DFT results

Task: estimate the HSE06 result for Ga₄RhSc₅(110) surface in P4/mmm, #123 (film thickness 4.7 Å).
Answer: computed band gap 0.00 eV

Q: What does HSE06 give for RuSn₄(110) surface in Ccce, #68 (film thickness 11.0 Å)?
A: The work function is 4.30 eV.

Task: estimate the PBEsol result for a neutral Cu-on-Ti antisite in Cu4TiTe4 in I-42m (36-atom cell).
Answer: computed widest gap near the Fermi level 0.458 eV and computed gap between filled and empty levels 0.000 eV

Q: What does r2SCAN give for Hf₂N₃V in P3̄m1, #164 (remark: doubtful)?
A: The formation energy is -1.61 eV/atom.